Computed values

Ni2Te (space group P63/mmc)
functional: r²SCAN
elastic constant C33: 153.4 GPa
elastic constant C44: 50.08 GPa
Poisson's ratio (Hill average): 0.390
longitudinal speed of sound in a polycrystal: 4.317 km/s
transverse speed of sound in a polycrystal: 1.834 km/s
elastic Debye temperature: 247.5 K

ZrSn3S5Te3 (space group P3m1), at 1 GPa
functional: r²SCAN+D3(BJ)
change in volume: -3.212 %

silicon(IV) chloride (SiCl4) (space group I-43m), at 1.5 GPa
functional: DD-r²SCANH
remark: doubtful: the result may owe much to the strain of another method's geometry
median energy of the optical transitions: 14.51 eV

PbSnS3 (space group Pm-3m), at 12 GPa
functional: vdW-DF-cx
calculated band gap: 0.0 eV
lab value: PbSnS3 (orthorhombic, Pnma) at ambient pressure: band gap 1.05 eV

Fe4IrCoSi2 (space group P-4m2)
functional: r²SCAN
net moment: 1.3 μB/atom

Hf3TiCu2 (space group Amm2)
functional: BLYP
remark: doubtful: it includes the strain energy of another functional's geometry
energy of formation: -0.1 eV/atom

SnCd3STe3 (space group P3m1), under biaxial strain of -0.8% in the (11-20) plane
functional: GGA-PBEsol
energy relative to the unstrained cell: 0.649 meV/atom
mean in-plane stress, positive in tension: -0.340 GPa

AgCd2InSe4 (space group Cm)
functional: GGA-PBEsol
volume: 28 Å³/atom

W2Pd2AgAu (space group Imma), at 8 GPa
functional: r²SCAN
calculated band gap: 0.0 eV

Sc3Se2S2 (space group C2/m), +2% uniaxial strain parallel to [010]
functional: LDA
density of states within about 0.2 eV of the Fermi level: 0.466 states/eV per atom

CdSnBi2 (space group Fm-3m), at 3 GPa
functional: HSE
density of states within about 0.2 eV of the Fermi level: 0.496 states/eV per atom
mean Fermi velocity: 9.941 10⁵ m/s

MoPt2 (space group Immm), at 12 GPa
functional: LDA
density of states within about 0.2 eV of the Fermi level: 0.576 states/eV per atom
mean Fermi velocity: 5.646 10⁵ m/s